{"compound": "amorphous InGaZnO_x (In/Ga/Zn molar ratio 1/3/6)", "system": "Zn atom (bonded to 4 O; 3.31 Å from the defect) at an O vacancy holding two H (charge 0; as two H on metals; the missing O was bonded to 1 In, 1 Ga and 2 Zn; nearest metals Ga at 1.8 Å, Zn at 1.8 Å, Zn at 2.5 Å, In at 2.9 Å and Zn at 3.5 Å)", "method": "LAK on r2SCAN geometries", "remark": "such values missed their lab check; a learned potential made the glass; includes a lasting rearrangement of the glass", "quadrupole coupling C_Q of ⁶⁷Zn [MHz]": 18.7}
{"compound": "Si2ON2", "space_group": "Cmc21", "system": "Pd on Si's site", "method": "DD-RSH-CAM", "emission width at 300 K (hole capture at charge -2) [eV]": 0.72}
{"compound": "perovskite-type SrTiO3 in which barium replaces 4 of the strontium atoms in 8 formula units", "system": "one quasi-random cell, (001) film clamped to the lattice of SrVO3, space group P42mc", "method": "r2SCAN+rVV10", "remark": "not checked against measurements; for one orientation of the dopants", "effective coordination number of Ba": 11.7, "largest displacement of Ba from its ideal site [Å]": 0.17, "mean bond length of Ti [Å]": 1.902, "shortest bond of Ti [Å]": 1.817, "effective coordination number of Ti": 5, "largest displacement of Ti from its ideal site [Å]": 0.26}
{"compound": "Ti-alloyed polar Pca2₁ Hf0.5Zr0.5O2 with Ti on 6.25% of cation sites", "system": "(001) film with εxx = εyy = -3% in the film plane, one quasirandom Hf15Zr15Ti2O64 supercell, monodomain, index 1 for the long axis, index 3 for the polarization direction relative to fluorite", "method": "DFT (LDA)", "remark": "not checked against measurements", "elastic constant C44 [GPa]": 93, "elastic constant C55 [GPa]": 111, "elastic constant C66 [GPa]": 162}
{"compound": "V_O with 2 added F near the a-SiO2/a-InGaZnO4 interface", "system": "within non-crystalline InGaZnO4, 0.8 Å from interface no. 1", "method": "DFT-HSE06", "remark": "one site in one model; a lower structure may be missing; not checked against measurements", "binding energy (positive if bound) relative to 2 separate atoms of interstitial F 3.8 Å into the amorphous SiO2 (Fermi level at mid-gap of amorphous InGaZnO4) [eV]": 3.60, "binding energy (positive if bound) relative to 2 separate atoms of interstitial F 3.8 Å into the amorphous SiO2 (Fermi level at the CBM of amorphous InGaZnO4) [eV]": 3.60}
{"compound": "two-atom system of uncharged Si and Ba in free space", "system": "pair energy minus the sum of the isolated-atom energies, lowest state found", "method": "scalar-relativistic LDA", "remark": "not checked against measurements", "interaction energy (2 Å apart) [eV]": 0.752, "interaction energy (2.2 Å apart) [eV]": -0.924, "interaction energy (2.4 Å apart) [eV]": -1.561}
{"compound": "Ge-alloyed polar Pca2₁ ZrO2 with Ge on 6.25% of cation sites", "system": "(111) film with εxx = εyy = -1% in the film plane, one quasirandom Zr30Ge2O64 supercell, monodomain, index 1 for the long axis, index 3 for the polarization direction relative to fluorite", "method": "DFT (LDA)", "remark": "not checked against measurements", "elastic constant C44 [GPa]": 81, "elastic constant C55 [GPa]": 80, "elastic constant C66 [GPa]": 118}
{"compound": "O interstitial in amorphous In-Zn-O (In:Zn = 1:3)", "system": "at a site where it rests at charge 0 as a peroxide ion, with O bonded to Zn at 2.00 Å, Zn at 2.08 Å, Zn at 2.22 Å, and O bonded to Zn at 2.04 Å, In at 2.13 Å, Zn at 2.13 Å", "method": "DFT-r2SCAN", "remark": "a learned potential made the glass; not checked against measurements, and a related check on crystals missed; the RPA puts such levels lower in energy; one site in one model", "transition level below conduction band (0/-2) [eV]": 0.46}
{"compound": "(2×1)-reconstructed Si(100) surface with one Si–OH and one Si–H per dimer, all Si–OH on the same side of the row", "system": "C atom (in C3H7O; bonded to H, O and 2 C) of reacted acetone (turned into C3H7O (with H from the slab, on Si)), at a coverage of 0.85/nm²", "method": "r2SCAN+rVV10", "remark": "other products may be lower", "bond length C-H [Å]": 1.10, "bond length C-O [Å]": 1.44, "shortest bond length C-C [Å]": 1.51, "longest bond length C-C [Å]": 1.52, "height above the adsorbate-free surface's top heavy atom [Å]": 0.6}
{"compound": "Mo", "space_group": "Im-3m", "system": "free-standing 1.78 nm thick (110) film, 8 atomic layers, with 7.1 H atoms/nm² adsorbed in an ordered layer on the top face, 300 K, current along [001]", "method": "PBEsol on rescaled r2SCAN geometries", "remark": "not checked against measurements", "ballistic conductance per width [G₀/nm]": 27.8, "ballistic conductance per cross-sectional area [×10¹⁵ S/m²]": 1.22, "ratio to the bulk's ballistic conductance per area": 0.928, "ratio to the bulk's conductivity (at the same constant relaxation time)": 0.720, "ratio to the clean film's ballistic conductance (along the same crystal direction)": 0.863}
{"compound": "amorphous InGaZnO4 of low density (5.53 g/cm³)", "system": "O atom (bonded to 2 Ga and 1 Zn; 3.62 Å from the defect) at an O vacancy (charge +2; the missing O was bonded to 2 Ga and 2 Zn; nearest metals Zn at 2.1 Å, Ga at 2.3 Å, Ga at 2.4 Å, Zn at 2.4 Å and Ga at 2.9 Å)", "method": "DFT-r2SCAN", "remark": "not checked against measurements; a learned potential made the glass; without the cell's charged background, about 0.2 eV higher per unit of positive charge; with the core hole its sign may differ", "initial-state O 1s binding-energy shift (relative to its element's mean in the defect-free film) [eV]": 0.69, "initial-state O 1s binding-energy shift (relative to the same atom without the defect) [eV]": 0.17}
{"compound": "amorphous indium gallium oxide with an atomic In:Ga ratio of 1:5", "system": "O atom (bonded to 1 In and 2 Ga; 2.78 Å from the defect) at interstitial H (charge +1; as a hydroxyl; nearest metals In at 2.4 Å, Ga at 2.5 Å, In at 2.6 Å, Ga at 3.0 Å and Ga at 3.4 Å)", "method": "LAK on r2SCAN geometries", "remark": "such values missed their lab check; a learned potential made the glass", "quadrupole coupling C_Q of ¹⁷O [MHz]": 4.34}